formula & symmetry & case & theory & density of states within about 0.2 eV of the Fermi energy [states/eV per atom] \\
\hline
Ga2Ir3Zn(110) surface & P4/mmm, #123 & slab thickness = 4.3 Å & HSE06 & 0.500 \\
As2MgZr2(101) surface & P4/mbm, #127 & slab thickness = 12.8 Å & SG4 & 0.595 \\
Pt2ScSi & Cmcm, #63 & - & PBEsol & 0.282 \\
Sr3Al2Si2 & Immm & - & PBEsol & 0.308 \\